{"compound": "Ga2Al2P3N", "space_group": "Fmm2", "method": "revTPSS", "remark": "doubtful: it includes the strain energy of another functional's geometry", "GaAlP₂–GaAlN₂ mixing energy (P-4m2 endmembers as reference) [meV per atom]": 96.16}